Simulation summary

[LDA] Ge4Si11C in Cm, #8, neutral missing Si atom (site 7 of 11), supercell size: 32 atoms: mean density of states in a window of roughly ±0.4 eV centred on EF = 0.169 states/eV per atom
[HSE06+D3(BJ)] Hf4SnSe8Te2 in P3m1, #156, Sb atom occupying a Te lattice site (site 1 of 2), 1 in every 6 substituted: mean density of states in a window of roughly ±0.4 eV centred on EF = 0.102 states/eV per atom
[HSE] Sr2Au3Ga4Sb in C222, Si substituting for Ga (site 2 of 3), 1 in 12: mean density of states in a window of roughly ±0.4 eV centred on EF = 0.308 states/eV per atom
[r²SCAN] Hf2Zr2Ni3As8 in P-4m2, #115, Pb atom occupying an As lattice site (site 4 of 4), x_Pb = 12.5%: mean density of states in a window of roughly ±0.4 eV centred on EF = 0.485 states/eV per atom